monoclinic Sc4FeCo3Rh4 [#10]; PET-OMat-S (machine-learned potential); enthalpy of formation -0.54 eV per atom